Calculated properties

r2SCAN+rVV10 with HSE06 band edges run on orthorhombic Cd2HgSeS2 (Cmc2_1), N_S, growth conditions most conducive to defect formation finished: formation energy E_f of the defect with charge +3 for a Fermi level at the top of the valence band = 3.85 eV, formation energy E_f of the defect with charge +2 for a Fermi level at the top of the valence band = 3.89 eV, formation energy E_f of the defect with charge -1 for a Fermi level at the top of the valence band = 4.56 eV